DFT results

rSCAN predicts that Hg substituting for Al (next to 6 Al, 2 Cu and 4 Mo) in Mo2CuAl5 (P4/mmm) (20% Hg) (remark: doubtful) has a D(E) averaged from about 0.4 eV below to about 0.4 eV above EF of 0.399 states/eV per atom.
PBE gives Al_Zn (site 2 of 4) in MgZn2O3 (Cm) (1/12 substitution) a substitution energy of -2.74 eV.
vdW-DF2 predicts that the (110) surface plane of Mn2CoPd (P4/mmm) (t_film = 4.1 Å) (remark: doubtful: it includes the strain energy of another functional's geometry) has a specific surface energy of 1.58 J/m^2.
PBE predicts that Ir2Al9 (P21/c) has a minimum interatomic distance of 2.470 Å.